| Formula | Symmetry | Case | Functional | Result |
|---|---|---|---|---|
| AuCu I | - | (101) face, thickness t = 19.9 Å | SevenNet-0 (machine-learned potential) | surface energy 0.90 J/m2 |
| Ti₂CoNiSi₂ | Pmc2₁, orthorhombic | neutral Ni on the Ti site (next to 4 Co, 2 Ni and 5 Si), relative to the pure elements, supercell of 24 atoms | DFT (PBEsol) | defect formation energy 1.73 eV |
| AgAlGeO₄ | I4̄, tetragonal | Zn at the Al position, 1 in every 5 substituted | r2SCAN meta-GGA | substitution energy 5.89 eV |
| ZrTiCu | I4mm, tetragonal | - | DFT (PBEsol) | volume 16.7 Å³/atom |